PbSnS2 [Fd-3m]
functional: PBE
energy relative to the P4/mmm order: -1.208 meV/atom

Cd3SnTe4 [Imma]
functional: r2SCAN
remark: doubtful
energy relative to the P4/mmm order: -8.841 meV/atom

ordered PbS0.75Se0.25 [Imma]
functional: HSE06
remark: doubtful: it includes the strain energy of another functional's geometry
energy relative to the P4/mmm order: -0.681 meV/atom

ScAlN2 [R-3m]
functional: LDA
energy relative to the P4/mmm order: -106.6 meV/atom